First-principles data

[HSE06 on r2SCAN+rVV10 geometries] layered hexagonal phase of AlN containing strontium at 12.5% and tin at 12.5% of the cation sites, constrained to stay flat, σ = 0, single SQS configuration, Al36Sr6Sn6N48 (remark: not checked against measurements): relative energy (wurtzite phase = 0) = 273.2 meV per formula unit